First-principles data

Within r2SCAN with HSE06 band edges, cadmium replacing aluminum in wurtzite AlN [P63mc] (remark: a further charge may be stable; this method missed its lab check) is found to have a highest stable charge of 0.00 e and a lowest stable charge of -1 e.